Computed values

According to PET-OMat-S (machine-learned potential), rhombohedral Hg₆Pd (R3̄m) has an arithmetic mean of the Voigt and Reuss shear moduli of 1.91 GPa, a polycrystalline Young's modulus (Hill) of 5.42 GPa, a single-crystal elastic constant C11 of 11.71 GPa, a single-crystal elastic constant C12 of 8.40 GPa, a single-crystal elastic constant C13 of 8.65 GPa and a single-crystal elastic constant C33 of 30.31 GPa.
According to HSE, Au5NiBi (P4/mmm) (remark: doubtful) has an arithmetic mean of the Voigt and Reuss shear moduli of 28.78 GPa, a polycrystalline Young's modulus (Hill) of 79.45 GPa and a polycrystalline Poisson's ratio ν (Hill average) of 0.380.
At the vdW-DF2 level, tetragonal CuLiO₄Sr₂ (P4/mmm) (on the lattice of LiSr2AgO4) shows an arithmetic mean of the Voigt and Reuss shear moduli of 24.69 GPa, a polycrystalline Young's modulus (Hill) of 66.01 GPa, a single-crystal elastic constant C11 of 180.1 GPa, a single-crystal elastic constant C12 of 11.58 GPa, a single-crystal elastic constant C13 of 19.40 GPa and a single-crystal elastic constant C33 of 147.2 GPa.
According to GGA-PBEsol, In5AlAs4Sb2 (P3m1) has an arithmetic mean of the Voigt and Reuss shear moduli of 24.19 GPa, a polycrystalline Young's modulus (Hill) of 62.80 GPa, a single-crystal elastic constant C11 of 87.42 GPa, a single-crystal elastic constant C12 of 36.39 GPa, a single-crystal elastic constant C13 of 30.22 GPa and a single-crystal elastic constant C33 of 98.79 GPa.
According to SevenNet-l3i5+D3(BJ) (machine-learned potential), monoclinic As₄BGa₃ (Cm) has an arithmetic mean of the Voigt and Reuss shear moduli of 28.25 GPa, a polycrystalline Young's modulus (Hill) of 72.36 GPa, a polycrystalline Poisson's ratio ν (Hill average) of 0.281, an empirically predicted hardness H_V of 4.266 GPa, a longitudinal wave velocity of the polycrystalline aggregate of 4.127 km/s and a transverse sound velocity v_t of the polycrystalline aggregate of 2.280 km/s.
According to PET-MAD-S 1.6 (machine-learned potential), Zn2Pd6B (Fm-3m) (on the lattice of Mg2Pd6B) has an arithmetic mean of the Voigt and Reuss shear moduli of 48.90 GPa, a polycrystalline Young's modulus (Hill) of 129.7 GPa, a single-crystal elastic constant C11 of 181.3 GPa, a single-crystal elastic constant C12 of 96.38 GPa, a single-crystal elastic constant C44 of 53.75 GPa and a polycrystalline Poisson's ratio ν (Hill average) of 0.327.
According to GGA-PBEsol, cubic BaPRb (F4̄3m) has an arithmetic mean of the Voigt and Reuss shear moduli of 10.02 GPa, a polycrystalline Young's modulus (Hill) of 26.45 GPa, a single-crystal elastic constant C11 of 46.44 GPa, a single-crystal elastic constant C12 of 13.57 GPa and a single-crystal elastic constant C44 of 7.11 GPa.
According to MACE-MPA-0 (machine-learned potential), tetragonal Fe₂Ni₉Sn (P4/mmm) has an arithmetic mean of the Voigt and Reuss shear moduli of 90.27 GPa, a polycrystalline Young's modulus (Hill) of 234.4 GPa, a single-crystal elastic constant C11 of 277.5 GPa, a single-crystal elastic constant C12 of 152.8 GPa, a single-crystal elastic constant C13 of 152.9 GPa and a single-crystal elastic constant C33 of 269.2 GPa.
At the SevenNet-0 (machine-learned potential) level, Ru2PtGa3 (P4/mmm) shows an arithmetic mean of the Voigt and Reuss shear moduli of 32.40 GPa, a polycrystalline Young's modulus (Hill) of 91.60 GPa, a single-crystal elastic constant C11 of 218.5 GPa, a single-crystal elastic constant C12 of 154.9 GPa, a single-crystal elastic constant C13 of 158.5 GPa and a single-crystal elastic constant C33 of 210.2 GPa.
According to r²SCAN, tetragonal CuMgRbTe₂ (I4̄m2) has an arithmetic mean of the Voigt and Reuss shear moduli of 12.91 GPa, a polycrystalline Young's modulus (Hill) of 33.04 GPa, a single-crystal elastic constant C11 of 60.51 GPa, a single-crystal elastic constant C12 of 8.26 GPa and a single-crystal elastic constant C13 of 13.29 GPa.
At the MACE-MPA-0 (machine-learned potential) level, hexagonal KLuTe₂ (P6₃/mmc) shows an arithmetic mean of the Voigt and Reuss shear moduli of 15.22 GPa, a polycrystalline Young's modulus (Hill) of 38.18 GPa, a single-crystal elastic constant C11 of 50.24 GPa, a single-crystal elastic constant C12 of 15.61 GPa, a single-crystal elastic constant C13 of 14.71 GPa and a single-crystal elastic constant C33 of 43.06 GPa.
At the LDA level, rhombohedral AtCN (R3m) shows an arithmetic mean of the Voigt and Reuss shear moduli of 12.47 GPa, a polycrystalline Young's modulus (Hill) of 31.26 GPa, a single-crystal elastic constant C11 of 12.24 GPa, a single-crystal elastic constant C12 of 4.77 GPa and a single-crystal elastic constant C13 of 1.36 GPa.